According to SevenNet-0 (machine-learned potential), CoAuInSb in P2/m, #10 has a Hill shear modulus of 21.91 GPa, a Young's modulus (Voigt–Reuss–Hill average) of 60.43 GPa, a Poisson's ratio νH in the Hill approximation of 0.379, an aggregate compressional wave velocity VP of 3.333 km/s, a polycrystalline transverse sound velocity of 1.472 km/s and a Debye temperature from elastic constants of 181.6 K.

According to PET-OMAD-S (machine-learned potential), Li2HgSiSe4 in Aem2, #39 has a Hill shear modulus of 12.66 GPa, a Young's modulus (Voigt–Reuss–Hill average) of 33.75 GPa, a highest phonon frequency at q = 0 for the cell used in the calculation of 438.1 cm-1, an energy per atom referenced to the I-42m atomic arrangement of 4.284 meV/atom, a Poisson's ratio νH in the Hill approximation of 0.333 and an aggregate compressional wave velocity VP of 3.230 km/s.

At the PET-OMat-S (machine-learned potential) level, Cr5Mn in Cmmm, #65 shows a Hill shear modulus of 113.3 GPa, a Young's modulus (Voigt–Reuss–Hill average) of 281.4 GPa, a Poisson's ratio νH in the Hill approximation of 0.241, an aggregate compressional wave velocity VP of 6.618 km/s, a polycrystalline transverse sound velocity of 3.864 km/s and a Debye temperature from elastic constants of 565.5 K.

According to PET-OMat-S (machine-learned potential), TiNi6Si in P4/mmm, #123 has a Hill shear modulus of 95.28 GPa, a Young's modulus (Voigt–Reuss–Hill average) of 247.3 GPa, a single-crystal elastic constant C11 of 292.9 GPa, a single-crystal elastic constant C12 of 154.9 GPa, a single-crystal elastic constant C13 of 163.6 GPa and a single-crystal elastic constant C33 of 282.2 GPa.

At the PET-OMat-S (machine-learned potential) level, Sr2PtNiO6 in R-3, #148 shows a Hill shear modulus of 45.72 GPa, a Young's modulus (Voigt–Reuss–Hill average) of 122.2 GPa, a single-crystal elastic constant C11 of 199.2 GPa, a single-crystal elastic constant C12 of 107.0 GPa, a single-crystal elastic constant C13 of 82.32 GPa and a single-crystal elastic constant C33 of 186.7 GPa.

At the r²SCAN+D3(BJ) level, C5H8Cl8Nb2O5 in P21/c, #14 shows a Hill shear modulus of 4.66 GPa, a Young's modulus (Voigt–Reuss–Hill average) of 12.12 GPa and a Poisson's ratio νH in the Hill approximation of 0.301.

According to MACE-MPA-0 (machine-learned potential), IrCo6Pt in P-6m2 has a Hill shear modulus of 106.9 GPa, a Young's modulus (Voigt–Reuss–Hill average) of 276.6 GPa, a single-crystal elastic constant C11 of 381.8 GPa, a single-crystal elastic constant C12 of 165.3 GPa, a single-crystal elastic constant C13 of 126.3 GPa and a single-crystal elastic constant C33 of 413.8 GPa.

According to DFT (PBEsol), Cs2LiBiCl6 in Fm-3m, #225 has a Hill shear modulus of 11.78 GPa, a Young's modulus (Voigt–Reuss–Hill average) of 30.18 GPa, a single-crystal elastic constant C11 of 38.73 GPa, a single-crystal elastic constant C12 of 15.05 GPa and a single-crystal elastic constant C44 of 11.74 GPa.